With DFT-HSE06, we obtain for Cd3Be5S4Se4 [P3m1] (at 8 GPa) a calculated smallest direct gap of 1.507 eV and a hole mass (harmonic mean over directions) of 0.419 m_e. Calculations on TiSnPtS6 [P3m1] (+1.6% biaxial strain in the (0001) plane) with DFT-HSE06 yield a calculated smallest direct gap of 1.037 eV. Calculations on CBrN [I4mm] (at 2 GPa) with HSE06+D3 yield a calculated smallest direct gap of 5.867 eV and a median energy of the optical transitions of 10.23 eV. Calculations on C34H26 [P-1] (at 0.5 GPa) with HSE06+D3(BJ) yield a calculated smallest direct gap of 2.602 eV. Calculations on Al4InP2Sb3 [Imm2] (+0.75% uniaxial strain along [001]) with revPBE0 yield a calculated smallest direct gap of 2.178 eV. Calculations on wolframite-type InVO4 [P2/c] (+2% biaxial strain in the (100) plane) with HLE17 yield a calculated smallest direct gap of 1.551 eV. With SCAN+rVV10, we obtain for MgGa2O4 (magnesium gallate) [R3m] a calculated smallest direct gap of 3.124 eV. With HSE12, we obtain for Na4BaAs2 [R-3m] (+1% biaxial strain in the (10-10) plane) a calculated smallest direct gap of 1.360 eV. Calculations on Sc3GaAl4N8 [Cm] (-2% biaxial strain in the (010) plane) with DFT-HSE06 yield a calculated smallest direct gap of 4.488 eV, an energy relative to the unstrained cell of 8.760 meV/atom and a mean in-plane stress, positive in tension of -5.652 GPa. With DFT-r2SCAN, we obtain for Ga3Al2AsNP3 [C2221] (+1% biaxial strain in the (001) plane) a calculated smallest direct gap of 1.452 eV. With DD-RSH-CAM, we obtain for C6H2Br4 [P21/c] (on the lattice of C6H2Cl4) a calculated smallest direct gap of 5.516 eV. With B3PW91, we obtain for Li2BaSiO4 [I-42m] a calculated smallest direct gap of 6.820 eV and a median energy of the optical transitions of 13.04 eV. With BEEF-vdW, we obtain for C2H12B2N2 [P21/c] a calculated smallest direct gap of 6.265 eV. Calculations on CdH12TeO9 [R3] with DFT-HSE06 yield a calculated smallest direct gap of 5.899 eV. Calculations on beta-boron oxide with SCAN yield a calculated smallest direct gap of 9.598 eV. Calculations on InAl5P5Sb [Cm] with evGW0@r²SCAN yield a calculated smallest direct gap of 1.723 eV. Calculations on Mg3Nb6O11 [P-3m1] (-0.75% biaxial strain in the (0001) plane) with DFT-HSE06 yield a calculated smallest direct gap of 1.705 eV, an energy relative to the unstrained cell of 1.809 meV/atom and a mean in-plane stress, positive in tension of -3.038 GPa. With HSE06@PBE, we obtain for BaPbHf2O6 [Pmm2] a calculated smallest direct gap of 4.985 eV. With DFT-HSE06, we obtain for CdGaSbS [R3m] a calculated smallest direct gap of 0.880 eV. With HSE12s, we obtain for LiLa2CuO2S2 [P-4m2] a calculated smallest direct gap of 3.504 eV and a hole mass (harmonic mean over directions) of 0.758 m_e. With DFT-PBEsol, we obtain for Zn3SnHg2S6 [P1] a calculated smallest direct gap of 1.225 eV. Calculations on C2H2N2O [Pnma] (at 2 GPa) with r²SCAN+D3(BJ) yield a calculated smallest direct gap of 4.168 eV. With vdW-DF-C09, we obtain for ZnHgSSe [P3m1] (-4.5% biaxial strain in the (10-10) plane) a calculated smallest direct gap of 0.406 eV. Calculations on CsNa2TaSe3O [Cm] (at 3 GPa) with DFT-r2SCAN yield a calculated smallest direct gap of 3.081 eV.